Simulation summary

1. B1 Ni1 Ta4 (P4/mcc, No. 124), (1 1 0) surface plane, without spin polarization: DFT (r2SCAN) E<sub>surf</sub> 3.25 J/m2
2. RhAu8 (I4/mmm), (110) surface: r2SCAN+rVV10 E<sub>surf</sub> 1.43 J/m2